DFT results

r2SCAN+rVV10 run on La6As2P3S (C2/m, #12) finished: mean Bader charge (La) = 1.69 e, mean Bader charge (As) = -1.69 e, mean Bader charge (P) = -1.77 e, mean Bader charge (S) = -1.44 e
DFT-r2SCAN run on Sr2Pt5Cu5 (Pmmm) finished: mean Bader charge (Sr) = 1.45 e, mean Bader charge (Pt) = -0.70 e, mean Bader charge (Cu) = 0.12 e
DFT-r2SCAN run on TiNiAs2 (Pnma, #62) finished: mean Bader charge (Ti) = 1.42 e, mean Bader charge (Ni) = 0.01 e, mean Bader charge (As) = -0.71 e
r2SCAN+rVV10 run on Ba(SH)2 (P-3m1) finished: mean Bader charge (Ba) = 1.55 e, mean Bader charge (H) = -0.03 e, mean Bader charge (S) = -0.75 e
DFT-r2SCAN run on Ca5Ag2 (C2/c, #15) finished: mean Bader charge (Ca) = 1.14 e, mean Bader charge (Ag) = -2.85 e
DFT-r2SCAN run on CrNi12Ge3 (P4/mmm, #123) finished: mean Bader charge (Cr) = 0.87 e, mean Bader charge (Ni) = -0.12 e, mean Bader charge (Ge) = 0.21 e
DFT-r2SCAN run on Gd5Sn3O (P6_3/mcm, #193) finished: mean Bader charge (Gd) = 1.41 e, mean Bader charge (Sn) = -1.87 e, mean Bader charge (O) = -1.46 e
r2SCAN+rVV10 run on Sb2S3 (R-3m) finished: mean Bader charge (Sb) = 1.24 e, mean Bader charge (S) = -0.83 e